First-principles data

HSE06 predicts that Ni(BrO₃)₂ (nickel bromate) (P2₁/c, no. 14) (temperature: 300) has a relative contribution of four-phonon processes to the scattering of heat-carrying modes at 300 K, from the Boltzmann transport equation with HSE06 of 17.0 % and a phonon mean-free-path at a normalised accumulated thermal conductivity of 0.5 at 300 K (Peierls–Boltzmann equation, HSE06) of 16.6 nm.